DFT results

Within HSE06, the Pt(Ru) defect in L12 NbRu3 (1 out of 24) is found to have a substitution energy E_sub of -1.27 eV.
Within N12, Al substituting for Si in hexagonal WSi2 (P6222) (1 in 18) is found to have a substitution energy E_sub of -0.07 eV.